r2SCAN+rVV10 gives amorphous Si77Al15Na8 oxide (remark: a learned potential made the glass; the cells have voids) an electronic dielectric constant of 2.21 and an εs of 4.64.